Simulation summary

When LiMgVO4 (space group No. 63) is calculated with RPBE (remark: of the electrons alone, at long wavelengths), the refractive index is 1.87 and the birefringence is 0.0234.